Computed values

the formation of the SiH⁺/SiH₃⁻ ion pair in electron collisions with free SiH₃SiH molecules was studied in r²SCAN-D4//ωB97X-D3(BJ) (remark: not checked against measurements), where its 0 K thermochemical threshold energy equals 9.41 eV.

Within ωB97M-V//r²SCAN+rVV10, SnMe4 adsorbed on α-cristobalite SiO2(101) with 4.9 single silanols per nm² (coverage 0.61 per nm², intact) (remark: the same calculation in r2SCAN+rVV10 missed its lab check) is found to have an E_slab+ads − E_slab − E_ads,free of -0.51 eV.

Within r²SCAN, an O atom (bonded to 1 In and 2 Ga; to 1 In and 3 Ga without the defect; 2.80 Å from the defect) at interstitial H (charge +1; as a hydroxyl; nearest metals Ga at 2.4 Å, Zn at 2.5 Å, Ga at 2.5 Å, Ga at 2.8 Å and In at 2.9 Å) in amorphous phase of In-Ga-Zn-O with 2:2:1 cation stoichiometry (remark: such values missed their lab check; a learned potential made the glass; includes a lasting rearrangement of the glass) is found to have a ¹⁷O QCC (C_Q) of 5.96 MHz and an EFG asymmetry parameter η of 0.36.

The ligand transfer O* + CCl4 → O-CCl3* + Cl*, which hands Cl to a top In atom (originally bonded to 5 O) on clean bixbyite In₂O₃(111) (1.78 nm² cell) was studied in r²SCAN+rVV10 (remark: not checked against measurements; a lower path may exist; the ligand ends on another atom), where its forward activation barrier starting from the adsorbed reactant equals 0.64 eV, its E_TS − E_separated reactants equals -0.25 eV, its activation energy of the reverse reaction equals 2.84 eV and its effective barrier, defined as the largest rise from any state to a later state equals 0.64 eV.